DFT results

Compound; Symmetry; Case; Method; Remark; Result
4H-SiC; P63mc; Si–H defect pair (Si_C–H_i), 4H polytype, charge 0, spin 1/2, on the hexagonal site of C, about Cs symmetry, nucleus: C with 4 Si at 1.87 to 1.90 Å, 4.78 Å from the atom with the most spin; r²SCAN on HSE06 geometries; "this charge is never the stable one; in a test radical the isotropic part was over 25% off the all-electron value"; "isotropic HFCC for ¹³C 21.6 MHz; axial component b of the carbon-13 hyperfine tensor (A∥ = a + 2b) 3.16 MHz"
C; Fd-3m; O–vacancy pair (O_C–V_C), charge 0, spin 1, about C3v symmetry, nucleus: C with 4 C at 1.54 to 1.55 Å, 2.45 Å from the atom with the most spin, mean of 6 alike; HSE06; -; "isotropic HFCC for ¹³C 14.1 MHz; axial component b of the carbon-13 hyperfine tensor (A∥ = a + 2b) 1.95 MHz; site spin magnetisation (Voronoi-cell integration) 0.030 electrons; s-projected spin magnetization within the atom's PAW sphere 0.004 electrons; l = 1 component of the spin population in the atom's PAW sphere 0.018 electrons"